Computed values

β-Si3N4 (space group P63/m), Hf on Si's site next to a vacancy of N, charge 0, spin 1/2, on the N site with 3 Si at a mean 1.73 Å, about Cs symmetry by PBEsol on HSE06 geometries => net spin magnetization summed over all Hf sites 0.26 electrons, net spin magnetization summed over all N sites 0.30 electrons, net spin magnetization summed over all Si sites 0.44 electrons
monoclinic HfO2, vacancy–Nb complex (V_O–Nb_Hf), charge state 0, total spin 1/2, O site with CN = 4 (avg. O–Hf 2.20 Å), point group ≈ C1 by DFT-HSE06 => net spin magnetization summed over all Hf sites 0.01 electrons, net spin magnetization summed over all Nb sites 0.81 electrons, net spin magnetization summed over all O sites 0.18 electrons
α-quartz SiO2 (space group P3221), Mg–Hf complex (Mg_Si–Hf_Si), -1 charge state, S = 1/2, symmetry close to C1 by DFT-HSE06 (remark: HSE06, which gave the structure, may spread the hole too far) => net spin magnetization summed over all Hf sites 0.00 electrons, net spin magnetization summed over all Mg sites -0.01 electrons, net spin magnetization summed over all O sites 1.01 electrons, net spin magnetization summed over all Si sites 0.00 electrons
A-La2O3, O–Hf complex (O_i–Hf_La), +2 charge state, S = 1/2, symmetry close to C1 by r2SCAN on HSE06 geometries => net spin magnetization summed over all Hf sites -0.01 electrons, net spin magnetization summed over all La sites -0.01 electrons, net spin magnetization summed over all O sites 1.02 electrons
ordered Hf0.5Zr0.5O2 (space group Pc), N–N complex (N_O–N_O), polar orthorhombic phase, Hf and Zr in alternating (001) planes, charge state -1, S = 1/2, at the O site with 2 Hf and 1 Zr neighbours (mean 2.11 Å) and the O site with 2 Hf and 2 Zr neighbours (mean 2.19 Å), approximate C1 symmetry by r2SCAN on HSE06 geometries (remark: this charge is never the stable one) => net spin magnetization summed over all Hf sites -0.01 electrons, net spin magnetization summed over all N sites 0.87 electrons, net spin magnetization summed over all O sites 0.15 electrons, net spin magnetization summed over all Zr sites -0.01 electrons